Computed values

1. In6Ga2Bi (space group C2/m), (010) surface, 7.0 Å film: r2SCAN density of states within about 0.2 eV of the Fermi level 0.460 states/eV per atom